Crystal	Case	Theory	Remark	Result
amorphous Ta2O5 with 4.7 OH per nm²	C atom (in C8H20N2OTa; bonded to 3 H and C; C-C 1.52 Å) of the adsorbed product of the step O-Ta(NtBu)(NEt2)2* + H2O → O-Ta(NtBu)(NEt2)(OH)* + HNEt2 (earlier: Ta(NtBu)(NEt2)3 binds at O-H and loses NEt2 as HNEt2), coverage 0.79 per nm²	HSE06 ΔSCF on r2SCAN+rVV10 geometries	not checked against measurements; one small patch, and a learned potential made the glass; the surface is metastable, as it has a lower form; the product may have lower forms	core-level C 1s binding-energy shift (relative to C bonded to 3 H and C in gaseous Ta(NtBu)(NEt2)3, C-C 1.53 Å) 0.05 eV
a shorted capacitor of polar (Pca21) Hf0.5Zr0.5O2 (001) between NbN(001) electrodes	8 cation planes thick, ordered alloy, rock-salt NbN strained to fit the film, abrupt single-domain model, polarization counted from cubic fluorite	LDA on r2SCAN+rVV10 geometries	not checked against measurements; the electrode is strained by up to 6.6%; the film became distorted at an interface	E<sub>⊥</sub> in the film (normal to the film plane, negative if opposing P) -6.1 MV/cm
isolated Fe adatom on O-terminated TiN(111) (a full O monolayer in place of the next N layer)	-	transition-state theory on rev-vdW-DF2 with r2SCAN+rVV10's prefactor	the same calculation in r2SCAN+rVV10 missed its lab check on barriers; an idealized termination	adatom hop rate per path along the easy diffusion direction at 25 °C 7.9 s⁻¹; adatom hop rate per path along the easy diffusion direction at 100 °C 1900 s⁻¹; adatom hop rate per path along the easy diffusion direction at 250 °C 940000 s⁻¹; adatom hop rate per path along the easy diffusion direction at 400 °C 3e+07 s⁻¹
baddeleyite-type HfO<sub>2</sub>	Sn<sub>Hf</sub>–Ta<sub>Hf</sub>, charge 0, spin 1/2, about C1 symmetry, nucleus: O with 2 Hf at 2.03 to 2.10 Å and 1 Sn at 2.05 Å, 2.05 Å from the atom with the most spin	HSE06	this charge is never the stable one	smallest-magnitude principal value of the ¹⁷O hyperfine tensor -52.0 MHz; principal component of A(¹⁷O) with the second-largest magnitude -52.1 MHz; oxygen-17 hyperfine interaction tensor eigenvalue farthest from zero -78.8 MHz; core contribution to the ¹⁷O Fermi contact term 6.47 MHz
OH-terminated α-Al<sub>2</sub>O<sub>3</sub>(0001) with a bridging OH density of 15.3 nm⁻²	ordered monolayer of the silanetriol C6H3F5O3Si (O-H* + R-Si(OH)3 → O-Si(OH)2R* + H2O, R = pentafluorophenyl), 2.56 molecules per nm², 1 per cell	rev-vdW-DF2	this kind of calculation missed its lab check; such changes were mostly too negative; the silanes aren't cross-linked	ΔΦ (vacuum level shift, no band bending) 2.11 eV
GaN with Si<sub>3</sub>N<sub>4</sub> films on its polar faces	N atom (bonded to 2 Si at 1.63 to 1.65 Å with an angle of 118°; 2.8 Å from the defect's centre; 3.5 Å into the amorphous Si3N4 from the interface at the Ga face (0001) of GaN) at an N vacancy (charge 0; spin moment 1 μB; 5.1 Å into the amorphous Si3N4 from the interface at the Ga face (0001) of GaN) in a stack	PBEsol ΔSCF on HSE06 geometries	atoms' shifts narrowly missed their lab check; one small model of the interface; the mean of any spin-split line; includes a wider rearrangement of the stack; atoms move off their sites; a lower structure may be missing	N 1s core-level shift (CLS) referenced to the same atom in the defect-free cell -1.92 eV
4H-SiC	Pt<sub>i</sub>, 4H polytype, charge +2, atom: C with 2 Si at 1.79 to 1.86 Å and 1 Pt at 1.84 Å, 1.8 Å from the defect	r2SCAN	-	C Bader charge q (ground state) -1.39 e
bare Ru(10-10)	ordered monolayer of the thiol C4H10S (R-SH → RS* + ½ H2, R = butyl), 3.49 molecules per nm², 2 per cell	optB88-vdW on rev-vdW-DF2 geometries	this kind of calculation missed its lab check; such changes were mostly too negative; noisy by about 0.05 eV	Φ<sub>coated</sub> − Φ<sub>uncoated</sub> -1.32 eV